formula & case & functional & remark & thermodynamic transition level ε(+2/+1) relative to the 4H-SiC valence band maximum [eV] & thermodynamic transition level ε(+1/0) relative to the 4H-SiC valence band maximum [eV] \\
\hline
undercoordinated Si site (one dangling bond, three bonds to C) occupied by P instead of Si near the interface of SiO$_{2}$ on {0001}-oriented 4H-SiC & 0.8 Å into the 4H-SiC from its (0001) silicon-face interface with SiO$_{2}$ (interface 1) & HISS & one site in one model; the same calculation in HSE06 missed its lab check & 0.06 & 1.17 \\